Computed values

| crystal | case | method | remark | ΔI_IR gained per cell (equal-height single line) [km/mol] |
|---|---|---|---|---|
| α-Al2O3(0001) (hydroxylated, bridging OH: 15.3 nm⁻²) | gain peak (mostly the O-H stretch of hydrogen-bonded OH bonded to two Al; the lower in wavenumber of 2 such) in the infrared difference spectrum (after less before, reacting groups only, field normal to the surface, 20 cm-1 line width) of the step O-SiMe3* + ZnEt2 → O-ZnEt* + SiMe3Et (earlier: SiMe3(NMe2) binds at O-H and loses NMe2 as HNMe2), 1.4 nm² per periodic cell | r²SCAN+rVV10 | not checked against measurements; the product may have lower forms | 1.8 |
| otherwise H-covered Ge(001)-2×1 | gain peak (mostly the symmetric stretch of H bonded to B and Ge) in the infrared difference spectrum (after less before, reacting groups only, field normal to the surface, 20 cm-1 line width) of the step B2H6(g) → BH3* + BH3(g) (at the two atoms of one dimer (bare Ge and bare Ge)), 2.6 nm² cell | r²SCAN+rVV10 | not checked against measurements; the product may have lower forms | 7.9 |
| hydroxylated (-111) face of monoclinic-phase HfO2 with singly coordinated OH at 2.3 nm⁻² and bridging OH at 2.3 nm⁻² | gain peak (mostly the O-H stretch of hydrogen-bonded OH bonded to two Hf; the 2nd highest in wavenumber of 3 such) in the infrared difference spectrum (after less before, reacting groups only, field normal to the surface, 20 cm-1 line width) of the step O-H* + TiCl4 → O-TiCl3* + HCl, 1.3 nm² per periodic cell | r²SCAN+rVV10 | not checked against measurements; the product may have lower forms | 17 |
| α-cristobalite SiO2(101) with 4.9 single silanols per nm² | gain peak (mostly the O-H stretch of hydrogen-bonded OH bonded to Si) in the infrared difference spectrum (after less before, reacting groups only, field normal to the surface, 20 cm-1 line width) of the step O-H* + Hf(OEt)4 → O-Hf(OEt)3* + EtOH, 1.6 nm² cell | r²SCAN+rVV10 | not checked against measurements; the product may have lower forms | 250 |